CdGeP2 (I-42d): calculated and measured properties

Lattice thermal conductivity at 300 K. Calculations give 13.02 W/(m K) with Boltzmann equation in PET-MAD, on a structure that the potential relaxed and DFT didn't, by the Boltzmann equation in a learned potential. In the lab it is 11 W/(m K) (thermal conductivity, chalcopyrite, 300 K).